DFT results

* Ag3KTe2(110) (C2/m), 8.6 Å film: PBEsol+D3(BJ) ionization potential 3.99 eV
* ordered InSe0.75S0.25, two-dimensional crystal: DFT-LDA (remark: doubtful) ionization potential 6.19 eV